Simulation summary

r²SCAN predicts that YPdPtIn in P-6m2 has a plasma frequency of 4.76 eV, a rms Fermi velocity of 5.56 ×10⁵ m/s, a resistivity times mean free path of 13.2 ×10⁻¹⁶ Ω m², a lowest plasma frequency of 3.74 eV, a highest plasma frequency of 5.19 eV and a resistivity times mean free path along best axis of 11.2 ×10⁻¹⁶ Ω m².

r²SCAN gives HoPd₂Si₂ in I4/mmm a plasma frequency of 5.63 eV, a rms Fermi velocity of 7.02 ×10⁵ m/s, a resistivity times mean free path of 11.1 ×10⁻¹⁶ Ω m², a lowest plasma frequency of 4.79 eV, a highest plasma frequency of 7.00 eV and a resistivity times mean free path along best axis of 7.60 ×10⁻¹⁶ Ω m².

r²SCAN gives YRhAl in Pnma a plasma frequency of 3.62 eV, a rms Fermi velocity of 4.03 ×10⁵ m/s, a resistivity times mean free path of 16.3 ×10⁻¹⁶ Ω m², a lowest plasma frequency of 2.05 eV, a highest plasma frequency of 4.65 eV and a resistivity times mean free path along best axis of 10.3 ×10⁻¹⁶ Ω m².

r²SCAN predicts that TiNb5Ru10B4 in P4/m has a plasma frequency of 2.75 eV, a rms Fermi velocity of 3.98 ×10⁵ m/s, a resistivity times mean free path of 28.3 ×10⁻¹⁶ Ω m², a lowest plasma frequency of 1.40 eV, a highest plasma frequency of 4.34 eV and a resistivity times mean free path along best axis of 12.7 ×10⁻¹⁶ Ω m².

r²SCAN gives Ti₂NbFe₉ in R3̄m a plasma frequency of 2.81 eV, a rms Fermi velocity of 2.70 ×10⁵ m/s, a resistivity times mean free path of 18.5 ×10⁻¹⁶ Ω m², a lowest plasma frequency of 2.43 eV, a highest plasma frequency of 2.99 eV and a resistivity times mean free path along best axis of 16.6 ×10⁻¹⁶ Ω m².

r²SCAN predicts that SrPd₄SbAs₂ in P4/mmm has a plasma frequency of 4.83 eV, a rms Fermi velocity of 6.53 ×10⁵ m/s, a resistivity times mean free path of 14.0 ×10⁻¹⁶ Ω m², a lowest plasma frequency of 4.35 eV, a highest plasma frequency of 5.05 eV and a resistivity times mean free path along best axis of 12.8 ×10⁻¹⁶ Ω m².

r²SCAN gives Ag₂Au₄Zn in Cmmm a plasma frequency of 7.65 eV, a rms Fermi velocity of 12.2 ×10⁵ m/s, a resistivity times mean free path of 10.6 ×10⁻¹⁶ Ω m², a lowest plasma frequency of 6.76 eV, a highest plasma frequency of 8.25 eV and a resistivity times mean free path along best axis of 9.23 ×10⁻¹⁶ Ω m².

r²SCAN gives NbPtCu₄ in F4̄3m a plasma frequency of 3.78 eV, a rms Fermi velocity of 3.29 ×10⁵ m/s and a resistivity times mean free path of 11.7 ×10⁻¹⁶ Ω m².

r²SCAN gives SrCa₆Mg in Amm2 a plasma frequency of 1.80 eV, a rms Fermi velocity of 3.14 ×10⁵ m/s, a resistivity times mean free path of 50.9 ×10⁻¹⁶ Ω m², a lowest plasma frequency of 1.77 eV, a highest plasma frequency of 1.82 eV and a resistivity times mean free path along best axis of 49.6 ×10⁻¹⁶ Ω m².

r²SCAN predicts that Ti₂FeCo₃ in P3̄m1 has a plasma frequency of 3.59 eV, a rms Fermi velocity of 3.65 ×10⁵ m/s, a resistivity times mean free path of 14.9 ×10⁻¹⁶ Ω m², a lowest plasma frequency of 3.24 eV, a highest plasma frequency of 4.22 eV and a resistivity times mean free path along best axis of 11.7 ×10⁻¹⁶ Ω m².

r²SCAN gives Sr₂CuGe in P2₁/m a plasma frequency of 2.09 eV, a rms Fermi velocity of 3.49 ×10⁵ m/s, a resistivity times mean free path of 42.1 ×10⁻¹⁶ Ω m², a lowest plasma frequency of 1.20 eV, a highest plasma frequency of 2.92 eV and a resistivity times mean free path along best axis of 23.2 ×10⁻¹⁶ Ω m².

r²SCAN predicts that CuSnSbS₄ in Imma has a plasma frequency of 1.33 eV, a rms Fermi velocity of 2.65 ×10⁵ m/s, a resistivity times mean free path of 83.3 ×10⁻¹⁶ Ω m², a lowest plasma frequency of 1.27 eV, a highest plasma frequency of 1.36 eV and a resistivity times mean free path along best axis of 78.0 ×10⁻¹⁶ Ω m².